Computed values

Compound  System  Method  Remark  Energy relative to the polar Pca21 film [meV per formula unit]
Gd-doped m-HfO₂ (P21/c), 6.25 cat% Gd, with 1.56% compensating O vacancies  in-plane lattice fixed to the polar phase's (001) plane at +1% biaxial strain, most stable orientation of this phase, one Hf₃₀Gd₂O₆₃ special quasirandom structure  LDA  not checked against measurements  -33.2